First-principles data

Within r2SCAN+rVV10//rev-vdW-DF2, the reaction tmm* → CH2C(CH)CH2* + H* on Ru(0001) (tmm: trimethylenemethane) (remark: not checked against measurements) is found to have a reaction energy relative to isolated adsorbed species, without coadsorbate interactions of 0.14 eV.
CH₂CHO* dissociation to CHCHO* + H* at the (321) surface of molybdenum was studied in RPBE//rev-vdW-DF2 (remark: not checked against measurements), where its reaction energy relative to isolated adsorbed species, without coadsorbate interactions equals -0.46 eV.